ZrTi₂PdO [I4/mcm]
functional: r2SCAN meta-GGA
max. atomic moment: 0.29 μ_B
magnetisation μ_0M: 0.00 T
magnitude of the spin polarisation P at the Fermi energy: 0.00 %
ferromagnetic stabilization energy relative to the lowest competing magnetic order: -16 meV per magnetic atom

Ir3Ge7-type Mo₃Sb₇(100) surface
functional: r2SCAN meta-GGA
γ_surf: 0.9 J m-2

CsCa(CO3)F [P-62m]
functional: r2SCAN meta-GGA
κ_L along a at 300 K (BTE, r2SCAN): 1.47 W/m·K
b-axis κ_l at T = 300 K obtained by solving the BTE with the r²SCAN functional: 1.47 W/m·K
κ_L,c(300 K) from DFT (r2SCAN) + phonon BTE: 2.18 W/m·K
phonon mean-free-path at a normalised accumulated thermal conductivity of 0.5 at 300 K (Peierls–Boltzmann equation, r²SCAN): 13.8 nm
directionally averaged lattice thermal conductivity κ_l at 300 K for a monoisotopic composition (Peierls–Boltzmann equation, r2SCAN): 1.71 W/m·K
r2SCAN BTE 4ph share of heat-carrying phonon scattering at T = 300 K: 18.3 %

Na₂UTeO₇ [Ama2]
functional: r2SCAN meta-GGA
lattice contribution to the thermal conductivity at 300 K, maximized over direction (Boltzmann equation, r2SCAN functional): 1.79 W/m·K

layered hexagonal MgMoN₂
functional: phonons at Γ and the response to a field (r²SCAN)
static permittivity entered in the AMSET transport calculation: 15.2
effective polar optical phonon energy: 70 meV

Ru₈Ir [I4/mmm]
functional: r2SCAN meta-GGA
max. atomic moment: 0.91 μ_B
magnetisation μ_0M: 0.70 T
magnitude of the spin polarisation P at the Fermi energy: 12 %
ferromagnetic stabilization energy relative to the lowest competing magnetic order: 29 meV per magnetic atom

NdPt₃B [P4mm]
functional: r2SCAN meta-GGA
remark: 4f moments left out
magnetic moment: 0.0 μB per atom

SrMg₂Al₂N₄ [Cm]
functional: r²SCANh
formation energy per atom: -1.3 eV atom⁻¹

perovskite LaWN₃
functional: HSE06+D3
magnetic moment: 0.0 μB per atom

ZrNi₄As₂ [P4₂/mnm]
functional: r2SCAN meta-GGA
volume per atom: 13 Å³ per atom

Ag₂BeGeSe₄ [I4̄]
functional: r²SCANh
volume per atom: 23 Å³ per atom

YSc2S4 [Cmmm], spin-orbit: if heavy
functional: r2SCAN meta-GGA
r2SCAN resistivity of a square wire of width 8 nm at 300 K, including any spin-orbit correction: 46.6 μΩ-cm